Simulation summary

YGaF6 (Fm-3m)
functional: LDA
volume: 16 Å³/atom

TiAuZn (P4mm)
functional: r2SCAN
remark: doubtful: two programs disagree under PBEsol
magnetic moment: 0.3 μB/atom

Au2SnSb (R-3m)
functional: HSE06
elastic constant C13: 78.90 GPa
elastic constant C33: 89.82 GPa
elastic constant C44: 36.00 GPa
Poisson's ratio (Hill average): 0.409
longitudinal speed of sound in a polycrystal: 3.024 km/s
transverse speed of sound in a polycrystal: 1.184 km/s

V3Nb3Pt2 (R32)
functional: SevenNet-0 (machine-learned potential)
formation energy: -0.3 eV/atom